Computed values

With r2SCAN, we obtain for the (112) surface of ScMn2BC in Cmcm (ending in Mn over B) an outward relaxation of surface Mn atoms relative to the slab center of 0.06 Å.
Calculations on HgBeS2(010) in Pna21 (S-terminated, with HgBe beneath, from the bulk band edges) with HSE06 yield a conduction band minimum below the vacuum level of 3.95 eV.
With r2SCAN, we obtain for La5Sn3C(11-22) in P63/mcm (Sn-terminated, with 2 La beneath) a vacuum work function of 3.11 eV.
Calculations on a dilute Sn impurity in orthorhombic Mo2C with r2SCAN (remark: it replaces Mo; with a chemical potential of -0.08 eV for the replaced atom) yield an enthalpy of solution from the pure element of 3.09 eV.
With r2SCAN+rVV10, we obtain for Sr2CuSi in R3m an average volume per atom of 31.4 Å³ per atom.
With HSE06, we obtain for oxygen-site fluorine (F_O) in palmierite-type Sr3(PO4)2 (site 6c at 0 0 0.33) (remark: further charges may be stable) a (+1/-1) thermodynamic transition level above the valence band edge of 4.99 eV and a (+1/-1) thermodynamic transition level below the conduction band edge of 2.45 eV.
With HSE06, we obtain for the complex formed by oxygen-site carbon and silicon-site hafnium (C_O–Hf_Si) in alpha-quartz SiO2 (remark: C_O–Hf_Si(-1) has rearranged away from the named sites; C_O–Hf_Si(-2) has rearranged away from the named sites) a (-1/-2) thermodynamic transition level above the valence band edge of 4.94 eV and a (-1/-2) thermodynamic transition level below the conduction band edge of 2.85 eV.
With r2SCAN with HSE06 band edges, we obtain for beryllium-site gallium (Ga_Be) in Be2C in Fm-3m (in the growth that favours it most) a defect formation energy at mid-gap of 3.05 eV.
Calculations on selenium-site fluorine (F_Se) in Mg4TeSe3 in R3m (site 3a at 0 0 0.81) with r2SCAN+rVV10 with HSE06 band edges yield a FWHM at 300 K of the luminescence from hole capture by a centre of charge 0 of 0.58 eV.
With HSE06, we obtain for In2Te3 in C2/m a theoretical monolayer energy gap of 1.34 eV.
With r2SCAN+rVV10 with HSE06 band edges, we obtain for the barium self-interstitial (Ba_i) in rock salt BaS in Fm-3m (remark: further charges may be stable) a (+2/+1) thermodynamic transition level above the valence band edge of 2.91 eV and a (+2/+1) thermodynamic transition level below the conduction band edge of 0.21 eV.
Calculations on Mg on K's site in KMgP3O9 in P-6c2 with r2SCAN with HSE06 band edges yield a ZPL energy for hole capture by the 0 charge state of 5.74 eV, a relaxation energy E_rel (hole capture, initial charge 0) of 1.70 eV, a mean phonon energy of the q → q + 1 hole-capture transition with q = 0 of 50 meV, a classical activation barrier to radiationless hole capture at a centre of charge 0 of 2.39 eV, an emission maximum assuming radiative hole capture by a center of charge 0 of 4.03 eV and a FWHM at 300 K of the luminescence from hole capture by a centre of charge 0 of 0.80 eV.
With HSE06, we obtain for N on O's site in Sr5Ga6O14 in P21/c (site 4e at 0.34 0.24 0.64) a (+3/+2) thermodynamic transition level above the valence band edge of 0.62 eV, a (+3/+2) thermodynamic transition level below the conduction band edge of 4.14 eV, a (0/-1) thermodynamic transition level above the valence band edge of 2.57 eV and a (0/-1) thermodynamic transition level below the conduction band edge of 2.19 eV.
Calculations on FePtSbO6(10-10) in P-31c (terminated by PtO2 (out of PtSbO4), with SbO2 (out of PtSbO4) and Fe2O4 beneath, from the bulk band edges) with HSE06 yield a conduction band minimum below the vacuum level of 4.38 eV.
Calculations on K3GdAs2S8(010) in C2/c (terminated by a half layer of K, with KS2 beneath, from the bulk band edges) with r2SCAN+rVV10 yield a VBM depth below vacuum of 4.76 eV.
With r2SCAN, we obtain for B migration by the interstitial mechanism in SiC in F-43m (3C, charge +3) a 3D migration barrier of 2.91 eV.
With r2SCAN, we obtain for CaCo2Ga3(001) in Cmcm (CaGa3-terminated, with 2 Co beneath) a vacuum work function of 3.19 eV.
With r2SCAN with HSE06 band edges, we obtain for Ca on Bi's site in Ca2BiO2(AsO4) in Cmc21 a zero-phonon transition energy for electron capture by the q = 0 defect of 3.26 eV, a Franck–Condon shift for electron capture at charge 0 of 1.42 eV, an average phonon energy for electron capture in charge state 0 of 48 meV, a lower bound on the electron–phonon coupling strength (Huang–Rhys S) for electron capture at defect charge 0 of 29.3, a configuration-coordinate crossing-point barrier for electron capture by the 0 charge state of 0.60 eV and a luminescence band maximum for radiative capture of an electron by the defect with charge 0 of 1.84 eV.
Calculations on the (001) surface of Mg2CrRh5B2 in P4/mbm (ending in half a plane of Mg2CrB2 over 5 Rh) with r2SCAN yield a local magnetic moment of the topmost Cr atoms of 3.68 μ_B.
Calculations on Zn on Cu's site in Cu2S in P43212 (in the growth that favours it most) with r2SCAN with HSE06 band edges yield a defect formation energy at mid-gap of 1.20 eV.
Calculations on the (10-10) surface of CH3O3PPb in R-3 (ending in H (out of H2O) over H, HC (out of H3CPO), H, H, CO, O (out of HO), H2P (out of H2CP), Pb, O, HO (out of H2O) and CO) with r2SCAN+rVV10 yield an outward relaxation of surface H atoms relative to the slab center of -0.19 Å.
Calculations on BaAg2Te2(001) in Pnma (Te-terminated, with Ag beneath) with r2SCAN+rVV10 yield an outward relaxation of surface Te atoms relative to the slab center of 0.09 Å.
Calculations on Sr2CoScAsO3 in P4/nmm with r2SCAN yield a Sc–O nearest-neighbor distance of 1.98 Å, a Co–As nearest-neighbor distance of 2.33 Å and a Sr–O nearest-neighbor distance of 2.41 Å.
With HSE06, we obtain for the (001) surface of BeZnSi2P4 in I-4 (ending in half a plane of P over BeSi, from the bulk band edges) a VBM depth below vacuum of 6.36 eV.